| Compound | System | Theory | Remark | Initial-state Si 2p XPS shift produced by the defect at a single atomic site 1.5 Å from its center [eV] | Initial-state Si 2p XPS shift produced by the defect at a single atomic site 2.3 Å from its center [eV] | Initial-state O 1s XPS shift produced by the defect at a single atomic site 2.6 Å from its center [eV] | Initial-state O 1s XPS shift produced by the defect at a single atomic site 2.7 Å from its center [eV] | Initial-state Si 2p XPS shift produced by the defect at a single atomic site 3.0 Å from its center [eV] | Initial-state O 1s XPS shift produced by the defect at a single atomic site 3.2 Å from its center [eV] |
|---|---|---|---|---|---|---|---|---|---|
| SiO2-covered Si(001) (model #2) | interstitial H (charge 0; spin moment 1 μB; 1.9 Å into the Si from the interface; nearest its centre are H at 0.0 Å, Si at 1.5 Å and Si at 2.3 Å) in a stack | PBEsol on HSE06 geometries | atoms' shifts narrowly missed their lab check; one small model of the interface | -0.38 | -0.17 | -0.17 | 0.01 | -0.04 | 0.18 |